First-principles data

At the PBEsol ΔSCF on r2SCAN+rVV10 geometries level, an N atom (bonded to 2 C and Hf; one of 3 alike) of intact adsorbed Hf(NEtMe)4 on fluorinated m-HfO$_{2}$(-111) slab with 18.3 F atoms per nm² of surface (coverage 0.76 per nm²) (remark: not checked against measurements; the surface is metastable, as it has a lower form; a bond of the surface opens) shows a N 1s CLS (reference: N bound to 2 C and 1 Hf in gas-phase TEMAHf) of 0.91 eV.
According to HSE06 ΔSCF on r2SCAN+rVV10 geometries, an N atom (bonded to 2 C and Hf; one of 3 alike) of intact adsorbed Hf(NEtMe)4 on F-terminated α-cristobalite SiO$_{2}$(101) (4.9 F/nm²) (coverage 0.61 per nm²) (remark: not checked against measurements) has a N 1s CLS (reference: N bound to 2 C and 1 Hf in gas-phase TEMAHf) of 0.59 eV.